Relaxed structures from a DFT study of SiCl2N(CH3)2 adsorbed on Si-terminated HfSi(210) (axes b < c < a)

They can include metastable forms and reference structures, such as a clean host or a free molecule. Learned potentials proposed many of the starting structures, and made any amorphous part.

A slab (C2Cl2H6Hf24NSi25), relaxed in rev-vdW-DF2 with the first 20 atoms held:
60
Lattice="11.48 0 0 -4.7718 9.3161 0 0 0 25" pbc="T T F"
Si 0.788 1.233 6
Si 4.815 4.577 6
Si -1.598 5.891 6
Si 2.429 9.235 6
Hf 9.566 1.217 6.156
Hf 3.223 2.393 6.156
Hf 7.18 5.875 6.156
Hf 0.837 7.051 6.156
Hf 6.514 2.595 6.669
Hf 0.172 3.771 6.669
Hf 4.129 7.253 6.669
Hf -2.214 8.428 6.669
Si 4.923 0.411 6.825
Si 8.95 3.754 6.825
Si 2.537 5.069 6.825
Si 6.564 8.412 6.825
Si 2.329 3.303 8.543
Si 7.395 4.618 8.543
Si -0.057 7.961 8.543
Si 5.009 9.276 8.543
Hf 0.739 1.117 8.75
Hf 4.693 4.626 8.743
Hf -1.65 5.769 8.758
Hf 2.305 9.269 8.768
Hf 4.029 1.337 9.211
Hf 9.188 2.473 9.235
Hf 6.792 7.145 9.239
Si 0.073 3.771 9.347
Hf 1.651 6.007 9.25
Si -2.315 8.421 9.342
Si 6.469 2.518 9.397
Si 4.078 7.184 9.42
Si 4.911 3.314 11.196
Hf 2.226 3.358 11.165
Hf 7.365 4.546 11.2
Hf -0.14 8.027 11.178
Hf 4.987 9.224 11.19
Si -0.141 2.099 11.331
Si -2.52 6.761 11.352
Si 2.576 8.01 11.39
Hf 1.587 0.109 11.605
Hf -0.793 4.766 11.63
Hf 6.724 1.299 11.817
Hf 4.389 5.853 11.85
Si 3.947 1.222 11.997
Si 9.088 2.563 12.029
Si 6.675 7.276 12
Si 1.592 5.884 12.071
Si 6.541 4.457 13.694
H 3.777 3.245 14.064
N 4.824 5.112 14.079
Cl 6.375 2.147 14.311
H 5.576 7.044 14.631
C 3.86 4.149 14.679
H 2.869 4.626 14.74
H 3.812 6.813 14.844
C 4.801 6.332 14.939
Cl 7.64 5.036 15.414
H 4.187 3.862 15.694
H 4.966 6.066 15.995

A slab (C2Cl2H6Hf24NSi25), relaxed in rev-vdW-DF2 with the first 20 atoms held:
60
Lattice="11.48 0 0 -4.7718 9.3161 0 0 0 25" pbc="T T F"
Si 0.788 1.233 6
Si 4.815 4.577 6
Si -1.598 5.891 6
Si 2.429 9.235 6
Hf 9.566 1.217 6.156
Hf 3.223 2.393 6.156
Hf 7.18 5.875 6.156
Hf 0.837 7.051 6.156
Hf 6.514 2.595 6.669
Hf 0.172 3.771 6.669
Hf 4.129 7.253 6.669
Hf -2.214 8.428 6.669
Si 4.923 0.411 6.825
Si 8.95 3.754 6.825
Si 2.537 5.069 6.825
Si 6.564 8.412 6.825
Si 2.329 3.303 8.543
Si 7.395 4.618 8.543
Si -0.057 7.961 8.543
Si 5.009 9.276 8.543
Hf 2.309 9.275 8.744
Hf 0.744 1.109 8.753
Hf 4.691 4.605 8.758
Hf -1.643 5.769 8.754
Hf 4.031 1.345 9.233
Hf 9.18 2.488 9.241
Hf 1.646 6.003 9.226
Hf 6.793 7.133 9.222
Si 0.076 3.762 9.34
Si -2.313 8.423 9.348
Si 6.467 2.517 9.425
Si 4.074 7.177 9.402
Hf 2.245 3.363 11.174
Hf 7.416 4.525 11.175
Hf -0.14 8.033 11.175
Hf 4.99 9.188 11.227
Si -0.134 2.092 11.337
Si -2.459 6.739 11.344
Si 2.545 7.991 11.274
Si 4.963 3.351 11.353
Hf 1.592 0.1 11.628
Hf -0.78 4.74 11.617
Hf 4.348 5.936 11.817
Hf 6.74 1.238 11.934
Si 6.752 7.119 11.908
Si 3.937 1.245 12.022
Si 9.09 2.579 12.024
Si 1.578 5.89 12.026
Si 5.367 8.166 13.598
N 4.479 6.616 14.095
Cl 6.669 1.159 14.316
H 2.679 7.741 14.34
H 6.183 5.356 14.368
H 4.625 4.657 14.909
C 5.226 5.58 14.857
H 2.608 6.058 14.943
C 3.244 6.952 14.854
Cl 6.641 8.564 15.258
H 5.43 5.927 15.883
H 3.507 7.307 15.866

A slab (C2Cl2H6Hf24NSi25), relaxed in rev-vdW-DF2 with the first 20 atoms held:
60
Lattice="11.48 0 0 -4.7718 9.3161 0 0 0 25" pbc="T T F"
Si 0.788 1.233 6
Si 4.815 4.577 6
Si -1.598 5.891 6
Si 2.429 9.235 6
Hf 9.566 1.217 6.156
Hf 3.223 2.393 6.156
Hf 7.18 5.875 6.156
Hf 0.837 7.051 6.156
Hf 6.514 2.595 6.669
Hf 0.172 3.771 6.669
Hf 4.129 7.253 6.669
Hf -2.214 8.428 6.669
Si 4.923 0.411 6.825
Si 8.95 3.754 6.825
Si 2.537 5.069 6.825
Si 6.564 8.412 6.825
Si 2.329 3.303 8.543
Si 7.395 4.618 8.543
Si -0.057 7.961 8.543
Si 5.009 9.276 8.543
Hf 4.695 4.612 8.738
Hf 0.739 1.111 8.755
Hf -1.642 5.772 8.764
Hf 2.301 9.267 8.753
Hf 4.027 1.359 9.223
Hf 9.192 2.486 9.246
Hf 1.639 5.999 9.249
Hf 6.8 7.145 9.226
Si 6.464 2.52 9.35
Si 4.067 7.176 9.344
Si 0.082 3.764 9.386
Si -2.305 8.442 9.422
Hf 2.279 3.308 11.173
Hf 7.403 4.519 11.176
Hf -0.135 8.012 11.216
Hf 5.01 9.166 11.181
Si -0.135 2.07 11.322
Si 4.987 3.316 11.319
Si -2.525 6.733 11.294
Si 2.601 7.968 11.333
Hf 6.761 1.228 11.619
Hf 4.397 5.888 11.597
Hf -0.782 4.745 11.771
Hf 1.588 0.093 11.944
Si 4.042 1.24 12.021
Si 1.723 5.787 12.017
Si 6.676 7.137 12.019
Si 9.058 2.506 12.056
Si 0.239 7.133 13.637
Cl 1.466 0.186 14.317
Cl -0.927 5.296 14.327
H 6.028 0.143 14.628
H 2.882 8.722 14.845
N 1.227 7.386 15.026
C 1.829 8.705 15.192
H 2.954 6.246 15.48
H 1.401 5.384 15.675
C 1.898 6.353 15.801
H 1.813 8.996 16.256
H 1.892 6.613 16.873
